indium arsenate (space group Cmcm) by PBE (remark: without LO-TO splitting) → highest zone-center phonon 804 cm⁻¹
La<sub>2</sub>MoN<sub>2</sub>O<sub>2</sub> (space group P-6m2), under an applied pressure of 3 GPa by PBEsol → lattice constant a 3.460 Å, lattice constant c 9.822 Å, density 7.075 g/cm³, mean distance to the nearest neighbour 2.197 Å, shortest distance from N to its first shell of neighbours 1.997 Å, longest distance from N to its first shell of neighbours 2.851 Å
ordered Mg<sub>0.25</sub>Cd<sub>0.5</sub>Zn<sub>0.25</sub>Se (space group Pmmm), under an applied pressure of 3 GPa by r2SCAN → volume 20.7 Å³ per atom
Co<sub>3</sub>Fe<sub>4</sub>Pt (space group Im-3m) by PET-OMat-S (machine-learned potential) → shear modulus (Hill average) 43.74 GPa, Young's modulus (Hill average) 120.4 GPa, elastic constant C11 170.3 GPa, elastic constant C12 157.6 GPa, elastic constant C44 117.1 GPa
germanium carbide (space group P3m1), (0001)-plane biaxial strain: -4.5%, cell clamped out of plane by PBEsol → hole mass (harmonic mean over directions) 0.491 m_e, energy relative to the unstrained cell 84.51 meV/atom, mean in-plane stress, positive in tension -27.98 GPa
HgCdSeTe (space group R3m) by PBE+D3(BJ) → formation energy -0.27 eV per atom
Au<sub>2</sub>GePSb (space group Amm2) by r2SCAN → density of states within about 0.2 eV of the Fermi level 0.357 states/eV per atom
Sn3GeSi6 (space group R3m) by PBEsol → formation energy 0.14 eV per atom